At the r²SCAN+rVV10 level, the point defect Ir_Ga (site 1 of 2) in 2H ε-GaSe (1 of 16 replaced) shows a theoretical electronic gap between occupied and empty levels of 0.000 eV.
According to DFT (PBEsol), vanadium replacing germanium (site 2 of 2) in SnGe3O8 [No. 12] (1 of 9 replaced) has a theoretical electronic gap between occupied and empty levels of 0.349 eV.
According to SG4, a neutral Sc vacancy in Sc2Rh5AlB2 [P4/mbm] (40-atom cell) has a theoretical electronic gap between occupied and empty levels of 0.000 eV.
At the DFT (r2SCAN) level, the point defect Ge_P (site 1 of 3) in Al2B6N5P3 [No. 156] (8.33% Ge substitution) shows a theoretical electronic gap between occupied and empty levels of 0.000 eV.
At the optB88-vdW level, TiZr2Se6 [No. 164] shows a theoretical electronic gap between occupied and empty levels of 0.000 eV.
At the hybrid DFT (HSE06) level, the point defect Sb_Hg in HgCu2SiS4 [No. 31] (1 of 4 replaced) shows a theoretical electronic gap between occupied and empty levels of 0.782 eV, a net spin magnetic moment per cell of 1 μ_B and a largest on-site spin moment of 0.490 μ_B.
At the DFT-LDA level, the point defect Ge_In (next to 4 As) in In4As3Sb [No. 25] (1 of 16 replaced) shows a theoretical electronic gap between occupied and empty levels of 0.000 eV.
At the hybrid DFT (HSE06) level, the point defect Sn_Te (q = 0) (site 3 of 4) in Sn2GeSeTe2 [No. 156] (48 atoms/cell) shows a theoretical electronic gap between occupied and empty levels of 0.000 eV.
According to DFT-LDA, the point defect V_Br (q = 0) (site 2 of 2) in HgTi2Br4 [No. 12] (28 atoms/cell) has a theoretical electronic gap between occupied and empty levels of 0.038 eV.
According to SCAN0, the point defect V_Sn (q = 0) (site 2 of 2) in SnMgO2 [No. 42] (36 atoms/cell) has a theoretical electronic gap between occupied and empty levels of 2.083 eV, a net spin magnetic moment per cell of 2 μ_B and a largest on-site spin moment of 0.261 μ_B.
At the rev-vdW-DF2 level, the point defect V_Si (q = 0) (site 1 of 5) in SnSi7Ge8 [No. 25] (32 atoms/cell) shows a theoretical electronic gap between occupied and empty levels of 0.000 eV.
According to TPSSh, the point defect V_Ga (q = 0) (site 3 of 3) in Al5Ga3P8 [No. 160] (48 atoms/cell) has a theoretical electronic gap between occupied and empty levels of 0.000 eV.
At the optB88-vdW level, the point defect Bi_Ge (site 1 of 5) in Sn6Ge5Si5 [No. 156] (1 of 15 replaced) shows a theoretical electronic gap between occupied and empty levels of 0.000 eV.
According to hybrid DFT (HSE06), a sheet of MoReS4 has a theoretical electronic gap between occupied and empty levels of 1.012 eV.
According to hybrid DFT (HSE06), the point defect Ni_Cu in CuCNS [No. 186] (1 of 8 replaced) has a theoretical electronic gap between occupied and empty levels of 1.280 eV, a net spin magnetic moment per cell of 1 μ_B and a largest on-site spin moment of 0.918 μ_B.
According to DFT (r2SCAN), the point defect Sb_Bi (6-fold site) in pilsenite (Bi4Te3) (25% Sb substitution) (remark: doubtful: the k-points may have missed a band edge, or a crossing of bands) has a theoretical electronic gap between occupied and empty levels of 0.049 eV.
At the hybrid DFT (HSE06) level, the point defect Cd_Si in BaSi2 [No. 212] (12.5% Cd substitution) shows a theoretical electronic gap between occupied and empty levels of 0.099 eV.
According to hybrid DFT (HSE06), the point defect Cu_i (q = 0) in SnBaF6 [No. 225] (32 atoms/cell) has a theoretical electronic gap between occupied and empty levels of 1.468 eV, a net spin magnetic moment per cell of 1 μ_B and a largest on-site spin moment of 0.306 μ_B.
At the rev-vdW-DF2 level, the point defect Bi_Sb (next to 4 Ga) in AlGa5As4Sb2 [No. 156] (1 of 8 replaced) shows a theoretical electronic gap between occupied and empty levels of 0.000 eV.
At the AM05 level, the point defect Si_As in InAs (1 of 16 replaced) shows a theoretical electronic gap between occupied and empty levels of 0.000 eV.
At the hybrid DFT (HSE06) level, As substituting for Te (site 2 of 3) in MoTe2 [P-6m2] (16.7% As) shows a theoretical electronic gap between occupied and empty levels of 0.000 eV.
According to DFT (PBEsol), a neutral Ge-on-Si antisite (site 2 of 2) in SnSiGe2 [Pmc21] (32-atom cell) has a theoretical electronic gap between occupied and empty levels of 0.000 eV.
According to GAM, the point defect V_O (q = 0) (next to 2 Hf and 1 Ir) in IrWHf2O8 [No. 65] (24 atoms/cell) has a theoretical electronic gap between occupied and empty levels of 0.000 eV.
At the PBEsol+D3(BJ) level, Ga3InPSb3 [No. 160] shows a theoretical electronic gap between occupied and empty levels of 0.000 eV.
According to B3PW91, a neutral Cl interstitial in CsCdVCl6 [P312] (27-atom cell) has a theoretical electronic gap between occupied and empty levels of 1.878 eV, a net spin magnetic moment per cell of 5 μ_B and a largest on-site spin moment of 1.881 μ_B.
At the DFT (PBEsol) level, the point defect As_Se (site 1 of 3) in Hg2Cd4S3Se3 [No. 25] (1 of 6 replaced) shows a theoretical electronic gap between occupied and empty levels of 0.000 eV.
At the TASK level, a neutral Cl interstitial in Cs4Au2HCl [P2/m] (32-atom cell) shows a theoretical electronic gap between occupied and empty levels of 0.000 eV.
At the HSE12 level, the point defect Co_Sn in chalcopyrite SnZnP2 [No. 122] (1 of 8 replaced) shows a theoretical electronic gap between occupied and empty levels of 0.000 eV, a net spin magnetic moment per cell of 1 μ_B and a largest on-site spin moment of 1.931 μ_B.
At the WC level, P substituting for Se in Ag2CdSnS2Se2 [C2] (1 in 8) shows a theoretical electronic gap between occupied and empty levels of 0.000 eV.
At the hybrid DFT (HSE06) level, the point defect Si_B in MnB2GeO6 [No. 148] (1 of 8 replaced) shows a theoretical electronic gap between occupied and empty levels of 1.521 eV, a net spin magnetic moment per cell of 19 μ_B and a largest on-site spin moment of 4.410 μ_B.
According to SOGGA, Au substituting for Ge in ilmenite-type ZnGeO3 [R-3] (1 in 8) has a theoretical electronic gap between occupied and empty levels of 0.556 eV.
According to hybrid DFT (HSE06), the point defect Al_Ga (q = 0) (site 2 of 6) in AlGa6N3P4 [No. 160] (42 atoms/cell) has a theoretical electronic gap between occupied and empty levels of 0.000 eV.